Computed values

Within r2SCAN+rVV10 with HSE06 band edges, Pr₂O₃(0001) (P3̄m1) on a BP(111)B (F4̄3m) substrate (remark: 4f levels left out) is found to have a valence offset (film less substrate) of -2.65 eV and a conduction offset (film less substrate) of 0.593 eV.
KBr(100) (Fm3̄m) on a CuPN₂(101) (I4̄2d) substrate was studied in r2SCAN+rVV10 with HSE06 band edges, where its valence offset (film less substrate) equals -0.844 eV and its conduction offset (film less substrate) equals 1.38 eV.
Within r2SCAN+rVV10, F-43m GaP(111)A on R-3 BiI3(0001), fit 2 is found to have a work of separation of 0.525 J/m², a shortest distance across of 2.53 Å and an interface dipole of -0.433 eV.
Within r2SCAN+rVV10 with HSE06 band edges, SrMg₂Bi₂(0001) (P3̄m1) on an AgAlSe₂(110) (I4̄2d) substrate is found to have a valence offset (film less substrate) of 1.87 eV and a conduction offset (film less substrate) of 0.126 eV.
Fm-3m Co2FeGa(100) on P4/mmm Sr2Nb5O9(001) was studied in r2SCAN+rVV10, where its work of separation equals 3.35 J/m², its shortest distance across equals 1.96 Å and its contact potential equals 1.32 eV.
a ZrS₂(0001) (P3̄m1)/AgAlS₂(101) (I4̄2d) stack, fit 2 was studied in r2SCAN+rVV10, where its work of separation equals 0.277 J/m², its shortest distance across equals 2.62 Å and its interface dipole equals -0.415 eV.
Within r2SCAN+rVV10, a BaO(100) (Fm3̄m)/ZnSnP₂(110) (I4̄2d) stack, fit 2 is found to have a work of separation of 0.727 J/m², a shortest distance across of 2.00 Å and an interface dipole of -2.18 eV.
Within r2SCAN+rVV10 with HSE06 band edges, Pbcn Mo2C(101) on P42/nmc HfO2(101) (remark: this method failed a lab check: a barrier's change between two metals on one substrate) is found to have an electron barrier of 2.61 eV and a hole barrier of 3.69 eV.